DFT results

## L12 Mg3In (Pm-3m)
rev-vdW-DF2 results
remark: without LO-TO splitting
highest-frequency Γ mode without LO–TO splitting: 235 cm^-1